Simulation summary

r2SCAN+rVV10 predicts that the ligand transfer F* + Si(CH3)4 → CH3* + SiF(CH3)3, which hands CH3 to a top Al atom (originally bonded to 5 F) on amorphous AlF3 (1.39 nm² cell) (remark: one site of one small amorphous model) has a C-Al distance at the transition state (a bond that the reaction forms) of 2.08 Å, a Si-F distance at the transition state (a bond that the reaction forms) of 1.95 Å, a Si-C distance at the transition state (a bond that the reaction breaks) of 2.32 Å, a F-Al distance at the transition state (a bond that the reaction breaks) of 1.78 Å and a lower bound on the transition state's imaginary frequency of 206 cm-1.
r2SCAN+rVV10 gives the reaction C3H8(g) → CH(CH3)2* + H* (dissociative adsorption; CH(CH3)2 goes to the Al rest atom and H to the Al adatom) at an adatom and the nearest rest atom (bare Al and bare Al) on bare AlN(0001)-2×2 surface with Al adatoms (slab model with a 1.00 nm² lateral cell) a C-Al distance at the transition state (a bond that the reaction forms) of 2.21 Å, a H-Al distance at the transition state (a bond that the reaction forms) of 2.00 Å, a C-H distance at the transition state (a bond that the reaction breaks) of 1.56 Å and a lower bound on the transition state's imaginary frequency of 1084 cm-1.